W₃TaN₆ [P3̄1m, No. 162], (0001) surface
functional: r²SCAN
WF: 7.17 eV

Mg3Mo4N8 [P63/mmc], (0001) surface
functional: r²SCAN
WF: 2.64 eV

Ti₃S [P4/nmm, No. 129], (001) surface
functional: GGA-PBEsol
WF: 4.25 eV

Hf₁₂N₁₃ [I4/m, No. 87], (100) surface
functional: r²SCAN
WF: 2.45 eV

TiCoP [Pnma], (013) surface, no spin
functional: r²SCAN
WF: 4.11 eV

W2Pd [C2/m], (001) surface
functional: r²SCAN
WF: 4.28 eV

CaCuAl [Imma], (011) surface
functional: r²SCAN
WF: 2.41 eV

LaAlSi2 [P-3m1], (01-12) surface
functional: r²SCAN
WF: 3.48 eV

Sn₂Pd [I4/mcm, No. 140], (110) surface
functional: r²SCAN
WF: 4.35 eV

HfInB [P-3m1], (0001) surface
functional: r²SCAN
WF: 4.08 eV

CrB-type tantalum monoboride, (010) surface
functional: GGA-PBEsol
WF: 4.87 eV
lab value: TaB (Cmcm): work function 2.89 eV

Ta3Cu2C2 [R-3m], (0001) surface
functional: r²SCAN
WF: 3.92 eV

NiMg₃Li₂ [P3̄m1, No. 164], (101̄2) surface, without spin polarization
functional: r²SCAN
WF: 3.03 eV

Co₂AcSi₂ [P2₁/c, No. 14], (110) surface, without spin polarization
functional: r²SCAN
WF: 2.68 eV

NiP (nickel monophosphide) [P6₃/mmc, No. 194], (112̄2) surface, without spin polarization
functional: r²SCAN
WF: 5.09 eV

Ti₂HfSi₆ [Cmcm, No. 63], (010) surface
functional: r²SCAN
WF: 4.19 eV